Simulation summary

FeRu3 in I4/mmm by PBEsol (remark: not the ground state) → magnetic moment per atom 0.24 Bohr magnetons per atom
Sr2Ca2Sn3GeN4 in Pm by MS-B86bl (remark: doubtful: it includes the strain energy of another functional's geometry) → E_f -0.43 eV per atom
strontium tin oxide SrSnO3 in P4/mbm, on the lattice of CaSnO3 by r2SCAN → 50th-percentile optical transition energy 10.31 eV
L12 FePd3 in Pm-3m, no spin by WC → mean density of states in a window of roughly ±0.4 eV centred on EF 2.207 states/eV per atom, energy relative to the ferromagnetically initialized state 1375 meV per Fe atom
niobium chromium germanide Nb3Cr3Ge2 in R32 by PET-OMat-S (machine-learned potential) (remark: without LO-TO splitting) → highest-frequency Γ mode without LO–TO splitting 273 1/cm
Li3PO4 in Pnma, +3% biaxial strain in the (010) plane, other dimensions held by r2SCAN → average distance from each atom to its closest neighbor 1.706 angstrom, shortest O–neighbor distance in the first coordination shell 1.548 angstrom, longest O–neighbour distance in the first coordination sphere 1.553 angstrom
Au-Hg compound Au3Hg4 in I4/mmm by PBEsol → mean density of states in a window of roughly ±0.2 eV centred on EF 0.335 states/eV per atom
Ti6Al2PN in C2/m by HSEsol → theoretical band gap 0.00 eV
Pb7STe6 in R-3m by PET-OMAD-S (machine-learned potential) → B0 43 GPa
Fe4AuGeC2 in P-6m2 by PBEsol+SOC → theoretical band gap 0.00 eV
Hf5C4As in Immm by r2SCAN+D3(BJ)-ATM → mean density of states in a window of roughly ±0.2 eV centred on EF 0.154 states/eV per atom
rubidium scandium bismuth sulfide Rb2Sc2Bi2S in I4/mmm by PET-OMat-S (machine-learned potential) → minimum optical phonon frequency ω_min at the Γ point (imaginary modes negative) 46.02 1/cm